NiFe (space group P6̄m2) was studied in r²SCAN+rVV10, where its formation energy from the elements equals 0.01 eV atom⁻¹.